First-principles data

Q: What does r2SCAN give for B3NbW in Cmcm, No. 63?
A: The 400–700 nm absorption cross section per volume of a sphere in water in the small-particle limit is 16 μm²/μm³ and the 700–1350 nm absorption cross section per volume of a sphere in water in the small-particle limit is 2.8 μm²/μm³.

Q: What does r2SCAN give for CoNi6Pd in P4/mmm, No. 123?
A: The 400–700 nm absorption cross section per volume of a sphere in water in the small-particle limit is 14 μm²/μm³ and the 700–1350 nm absorption cross section per volume of a sphere in water in the small-particle limit is 3.2 μm²/μm³.

Q: What does r2SCAN give for Al3Sb3Zr10 in P-62m, No. 189?
A: The 400–700 nm absorption cross section per volume of a sphere in water in the small-particle limit is 17 μm²/μm³ and the 700–1350 nm absorption cross section per volume of a sphere in water in the small-particle limit is 4.7 μm²/μm³.

Task: estimate the r2SCAN result for Sc3YZn2 in Pmc21, No. 26.
Answer: 400–700 nm absorption cross section per volume of a sphere in water in the small-particle limit 20 μm²/μm³ and 700–1350 nm absorption cross section per volume of a sphere in water in the small-particle limit 4.8 μm²/μm³

Task: estimate the r2SCAN result for La2NiPd in P21/m, No. 11.
Answer: 400–700 nm absorption cross section per volume of a sphere in water in the small-particle limit 17 μm²/μm³ and 700–1350 nm absorption cross section per volume of a sphere in water in the small-particle limit 6.4 μm²/μm³

Q: What does r2SCAN give for AlCa2Cu3Zn4 in P-4m2, No. 115?
A: The 400–700 nm absorption cross section per volume of a sphere in water in the small-particle limit is 27 μm²/μm³ and the 700–1350 nm absorption cross section per volume of a sphere in water in the small-particle limit is 2.7 μm²/μm³.

Q: What does r2SCAN give for In2MgTi in P4/mmm, No. 123?
A: The 400–700 nm absorption cross section per volume of a sphere in water in the small-particle limit is 9.1 μm²/μm³ and the 700–1350 nm absorption cross section per volume of a sphere in water in the small-particle limit is 4.2 μm²/μm³.

Q: What does r2SCAN give for CuGaIrRh in F-43m, No. 216?
A: The 400–700 nm absorption cross section per volume of a sphere in water in the small-particle limit is 17 μm²/μm³ and the 700–1350 nm absorption cross section per volume of a sphere in water in the small-particle limit is 6.7 μm²/μm³.

Q: What does r2SCAN give for CoTi2Zr in Pnma, No. 62?
A: The 400–700 nm absorption cross section per volume of a sphere in water in the small-particle limit is 11 μm²/μm³ and the 700–1350 nm absorption cross section per volume of a sphere in water in the small-particle limit is 4.1 μm²/μm³.

Task: estimate the r2SCAN result for CaLa3Au2 in Pmc21.
Answer: 400–700 nm absorption cross section per volume of a sphere in water in the small-particle limit 26 μm²/μm³ and 700–1350 nm absorption cross section per volume of a sphere in water in the small-particle limit 5.1 μm²/μm³

Task: estimate the r2SCAN result for CuAgZn in P4/nmm.
Answer: 400–700 nm absorption cross section per volume of a sphere in water in the small-particle limit 35 μm²/μm³ and 700–1350 nm absorption cross section per volume of a sphere in water in the small-particle limit 0.87 μm²/μm³

Task: estimate the r2SCAN result for AgLa2Sn in Fm-3m, No. 225.
Answer: 400–700 nm absorption cross section per volume of a sphere in water in the small-particle limit 17 μm²/μm³ and 700–1350 nm absorption cross section per volume of a sphere in water in the small-particle limit 5.1 μm²/μm³

Task: estimate the r2SCAN result for ordered ZrAsTe0.5Se0.5 in Imm2, No. 44.
Answer: 400–700 nm absorption cross section per volume of a sphere in water in the small-particle limit 11 μm²/μm³ and 700–1350 nm absorption cross section per volume of a sphere in water in the small-particle limit 5.3 μm²/μm³

Task: estimate the r2SCAN result for BaCa4Mg5 in P4/mmm.
Answer: 400–700 nm absorption cross section per volume of a sphere in water in the small-particle limit 35 μm²/μm³ and 700–1350 nm absorption cross section per volume of a sphere in water in the small-particle limit 8.1 μm²/μm³

Q: What does r²SCAN+rVV10 give for GeSbS in C2/m?
A: The 400–700 nm absorption cross section per volume of a sphere in water in the small-particle limit is 17 μm²/μm³ and the 700–1350 nm absorption cross section per volume of a sphere in water in the small-particle limit is 3.5 μm²/μm³.

Q: What does r2SCAN give for Ir2La5Pt2 in Cmce, No. 64?
A: The 400–700 nm absorption cross section per volume of a sphere in water in the small-particle limit is 15 μm²/μm³ and the 700–1350 nm absorption cross section per volume of a sphere in water in the small-particle limit is 5.1 μm²/μm³.

Task: estimate the r²SCAN+rVV10 result for Ag2KSb2 in C2/m, No. 12.
Answer: 400–700 nm absorption cross section per volume of a sphere in water in the small-particle limit 13 μm²/μm³ and 700–1350 nm absorption cross section per volume of a sphere in water in the small-particle limit 9.7 μm²/μm³

Task: estimate the r2SCAN result for Sc3Mg2Zn2 in C2/m.
Answer: 400–700 nm absorption cross section per volume of a sphere in water in the small-particle limit 20 μm²/μm³ and 700–1350 nm absorption cross section per volume of a sphere in water in the small-particle limit 6.6 μm²/μm³

Task: estimate the r2SCAN result for Mn5Si in Cmmm, No. 65.
Answer: 400–700 nm absorption cross section per volume of a sphere in water in the small-particle limit 14 μm²/μm³ and 700–1350 nm absorption cross section per volume of a sphere in water in the small-particle limit 5.3 μm²/μm³

Q: What does r²SCAN+rVV10 give for BiNRhSr2 in P4/mmm, No. 123?
A: The 400–700 nm absorption cross section per volume of a sphere in water in the small-particle limit is 23 μm²/μm³ and the 700–1350 nm absorption cross section per volume of a sphere in water in the small-particle limit is 8.9 μm²/μm³.

Q: What does r2SCAN give for Pt3Ru in P4/mmm, No. 123?
A: The 400–700 nm absorption cross section per volume of a sphere in water in the small-particle limit is 8.5 μm²/μm³ and the 700–1350 nm absorption cross section per volume of a sphere in water in the small-particle limit is 1.6 μm²/μm³.

Q: What does r2SCAN give for O4Pt2Sr in I41/a, No. 88?
A: The 400–700 nm absorption cross section per volume of a sphere in water in the small-particle limit is 13 μm²/μm³ and the 700–1350 nm absorption cross section per volume of a sphere in water in the small-particle limit is 29 μm²/μm³.

Q: What does r2SCAN give for Sc2TaCo3 in Cmmm?
A: The 400–700 nm absorption cross section per volume of a sphere in water in the small-particle limit is 9.7 μm²/μm³ and the 700–1350 nm absorption cross section per volume of a sphere in water in the small-particle limit is 6.3 μm²/μm³.

Q: What does r2SCAN give for Ta2RhAu in I4/mmm?
A: The 400–700 nm absorption cross section per volume of a sphere in water in the small-particle limit is 15 μm²/μm³ and the 700–1350 nm absorption cross section per volume of a sphere in water in the small-particle limit is 4.1 μm²/μm³.

Q: What does r2SCAN give for PdRh2Sc3 in P4/mmm, No. 123?
A: The 400–700 nm absorption cross section per volume of a sphere in water in the small-particle limit is 25 μm²/μm³ and the 700–1350 nm absorption cross section per volume of a sphere in water in the small-particle limit is 6.3 μm²/μm³.

Q: What does r2SCAN give for Cu15La2Pd2 in R-3m, No. 166?
A: The 400–700 nm absorption cross section per volume of a sphere in water in the small-particle limit is 17 μm²/μm³ and the 700–1350 nm absorption cross section per volume of a sphere in water in the small-particle limit is 4.3 μm²/μm³.

Task: estimate the r2SCAN result for Cu6MgZn6 in Immm, No. 71.
Answer: 400–700 nm absorption cross section per volume of a sphere in water in the small-particle limit 12 μm²/μm³ and 700–1350 nm absorption cross section per volume of a sphere in water in the small-particle limit 2.7 μm²/μm³

Q: What does r2SCAN give for HfInMgZn in Pmmm, No. 47?
A: The 400–700 nm absorption cross section per volume of a sphere in water in the small-particle limit is 14 μm²/μm³ and the 700–1350 nm absorption cross section per volume of a sphere in water in the small-particle limit is 5.9 μm²/μm³.

Task: estimate the r2SCAN result for PdSc6Se3S2 in C2/m.
Answer: 400–700 nm absorption cross section per volume of a sphere in water in the small-particle limit 30 μm²/μm³ and 700–1350 nm absorption cross section per volume of a sphere in water in the small-particle limit 9.5 μm²/μm³

Q: What does r2SCAN give for SrRhCuSi2 in I-4m2?
A: The 400–700 nm absorption cross section per volume of a sphere in water in the small-particle limit is 27 μm²/μm³ and the 700–1350 nm absorption cross section per volume of a sphere in water in the small-particle limit is 6.5 μm²/μm³.

Task: estimate the r2SCAN result for Ca3Ge2N2 in P21/m, No. 11.
Answer: 400–700 nm absorption cross section per volume of a sphere in water in the small-particle limit 9.6 μm²/μm³ and 700–1350 nm absorption cross section per volume of a sphere in water in the small-particle limit 8.4 μm²/μm³

Task: estimate the r2SCAN result for La2Pt4Al3 in Cmce.
Answer: 400–700 nm absorption cross section per volume of a sphere in water in the small-particle limit 17 μm²/μm³ and 700–1350 nm absorption cross section per volume of a sphere in water in the small-particle limit 5.5 μm²/μm³